{"compound": "CaIn₂", "space_group": "P6₃/mmc, No. 194", "method": "r2SCAN", "average atomic basin volume of calcium from Bader analysis [Å3]": 15.5, "average atomic basin volume of indium from Bader analysis [Å3]": 32.8}
{"compound": "norbergite (Mg₃SiO₄F₂)", "method": "r2SCAN", "average atomic basin volume of magnesium from Bader analysis [Å3]": 4.6, "average atomic basin volume of silicon from Bader analysis [Å3]": 2.8, "average atomic basin volume of oxygen from Bader analysis [Å3]": 15.1, "average atomic basin volume of fluorine from Bader analysis [Å3]": 14.1}
{"compound": "C₁₄H₁₆Cl₂PtS₂", "space_group": "P1̄, No. 2", "method": "r2SCAN+rVV10", "average atomic basin volume of platinum from Bader analysis [Å3]": 22.2, "average atomic basin volume of carbon from Bader analysis [Å3]": 11.0, "average atomic basin volume of hydrogen from Bader analysis [Å3]": 6.5, "average atomic basin volume of sulfur from Bader analysis [Å3]": 19.9, "average atomic basin volume of chlorine from Bader analysis [Å3]": 31.2}
{"compound": "Y₂CoZn", "space_group": "P2₁/m, No. 11", "method": "r2SCAN", "average atomic basin volume of yttrium from Bader analysis [Å3]": 18.1, "average atomic basin volume of cobalt from Bader analysis [Å3]": 26.4, "average atomic basin volume of zinc from Bader analysis [Å3]": 25.2}
{"compound": "C₆H₄BClFIO₂", "space_group": "P1̄, No. 2", "method": "r2SCAN+rVV10", "average atomic basin volume of carbon from Bader analysis [Å3]": 10.7, "average atomic basin volume of hydrogen from Bader analysis [Å3]": 5.2, "average atomic basin volume of boron from Bader analysis [Å3]": 2.0, "average atomic basin volume of oxygen from Bader analysis [Å3]": 17.4, "average atomic basin volume of iodine from Bader analysis [Å3]": 29.5, "average atomic basin volume of chlorine from Bader analysis [Å3]": 31.2}
{"compound": "LiPaAsN", "space_group": "P4/nmm, No. 129", "method": "r2SCAN", "average atomic basin volume of lithium from Bader analysis [Å3]": 3.5, "average atomic basin volume of protactinium from Bader analysis [Å3]": 18.1, "average atomic basin volume of arsenic from Bader analysis [Å3]": 33.5, "average atomic basin volume of nitrogen from Bader analysis [Å3]": 11.2}
{"compound": "K5PaO5", "space_group": "C2/m", "method": "r2SCAN", "average atomic basin volume of potassium from Bader analysis [Å3]": 20.0, "average atomic basin volume of protactinium from Bader analysis [Å3]": 16.9, "average atomic basin volume of oxygen from Bader analysis [Å3]": 17.7}
{"compound": "TiVFe₄", "space_group": "F4̄3m, No. 216", "method": "r2SCAN", "average atomic basin volume of titanium from Bader analysis [Å3]": 10.6, "average atomic basin volume of vanadium from Bader analysis [Å3]": 12.0, "average atomic basin volume of iron from Bader analysis [Å3]": 13.8}
{"compound": "SrMgAl", "space_group": "Imm2", "method": "r2SCAN", "average atomic basin volume of strontium from Bader analysis [Å3]": 22.4, "average atomic basin volume of magnesium from Bader analysis [Å3]": 16.1, "average atomic basin volume of aluminum from Bader analysis [Å3]": 47.6}
{"compound": "Ru₂WAl", "space_group": "Fm3̄m, No. 225", "method": "r2SCAN", "average atomic basin volume of ruthenium from Bader analysis [Å3]": 18.4, "average atomic basin volume of tungsten from Bader analysis [Å3]": 14.3, "average atomic basin volume of aluminum from Bader analysis [Å3]": 5.4}
{"compound": "MgPd₄Cu", "space_group": "C2/m, No. 12", "method": "r2SCAN", "average atomic basin volume of magnesium from Bader analysis [Å3]": 5.1, "average atomic basin volume of palladium from Bader analysis [Å3]": 17.5, "average atomic basin volume of copper from Bader analysis [Å3]": 11.8}
{"compound": "MgAg₅Zn₄", "space_group": "P4/mmm, No. 123", "method": "r2SCAN", "average atomic basin volume of magnesium from Bader analysis [Å3]": 6.2, "average atomic basin volume of silver from Bader analysis [Å3]": 20.1, "average atomic basin volume of zinc from Bader analysis [Å3]": 13.3}
{"compound": "Cs₃BiO₄", "space_group": "P1̄, No. 2", "method": "r2SCAN", "average atomic basin volume of cesium from Bader analysis [Å3]": 34.8, "average atomic basin volume of bismuth from Bader analysis [Å3]": 16.2, "average atomic basin volume of oxygen from Bader analysis [Å3]": 17.9}
{"compound": "HfTiCu₄", "space_group": "Cmmm, No. 65", "method": "r2SCAN", "average atomic basin volume of hafnium from Bader analysis [Å3]": 13.8, "average atomic basin volume of titanium from Bader analysis [Å3]": 11.0, "average atomic basin volume of copper from Bader analysis [Å3]": 14.9}
{"compound": "Y3Ru2Rh", "space_group": "P4/mmm", "method": "r2SCAN", "average atomic basin volume of yttrium from Bader analysis [Å3]": 14.4, "average atomic basin volume of ruthenium from Bader analysis [Å3]": 24.9, "average atomic basin volume of rhodium from Bader analysis [Å3]": 24.8}
{"compound": "LaPtGa₆", "space_group": "P4/mmm, No. 123", "method": "r2SCAN", "average atomic basin volume of lanthanum from Bader analysis [Å3]": 23.0, "average atomic basin volume of platinum from Bader analysis [Å3]": 23.3, "average atomic basin volume of gallium from Bader analysis [Å3]": 17.6}